- orthorhombic ordered Sc0.5Ga0.5N (Pna21, No. 33), (120) face: r²SCAN surface energy 1.65 J m⁻²
- orthorhombic KBaVO4 (Pnma, No. 62): r²SCAN+rVV10 modulus of rigidity 20 GPa, Young's modulus (Y) 54 GPa
- orthorhombic NdP3O9 (C2221, No. 20): HSE density ρ 3.57 g/cm^3, energy above the convex hull of competing phases -12 meV per atom
- tetragonal Fe2Co3 (I4/mmm, No. 139), S_i defect: r²SCAN binding energy for single-S insertion -2.90 eV, volume change on inserting one S atom 17.7 Å^3, change in total cell magnetisation on addition of one sulfur atom -1.09 Bohr magnetons
- Ba2Ga7Sn (P-4m2): r²SCAN+rVV10 modulus of rigidity 34 GPa, Young's modulus (Y) 84 GPa
- RbAg3Te2 (C2/m), (001) surface: r²SCAN E_vac − E_VBM 2.65 eV
- Tm2GaTe (Cmcm): HSE (remark: 4f levels left out) computed band gap Eg 0.00 eV
- rhombohedral ordered Ga0.25Al1.75O3 (R-3, No. 148), Mg_i defect: r²SCAN, against HSE06's band edges deepest defect level measured from the nearest band edge 1.77 eV
- rhombohedral GaVF6 (R-3, No. 148): HSEsol computed band gap Eg 3.53 eV
- CeRuAsN (P4/nmm): r²SCAN density ρ 7.99 g/cm^3, energy above the convex hull of competing phases -106 meV per atom, cohesive energy per atom 5.65 eV atom⁻¹, total density of states (TDOS) at EF 0.32 per eV per atom
- orthorhombic Na2AgP (Cmcm, No. 63): r²SCAN+rVV10 bulk modulus 37 GPa
- tetragonal CsMg4P3 (P4/mmm, No. 123): r²SCAN+rVV10 atomic volume 24.8 Å³ per atom